First-principles data

Sc5InAlN7 (R3m) by r²SCAN+D3(BJ) => calculated minimum direct energy gap 1.739 eV
CrAs2 (P63/mmc, no. 194) by r2SCAN => minimum optical phonon frequency ω_min at the Γ point (imaginary modes negative) 70.39 cm⁻¹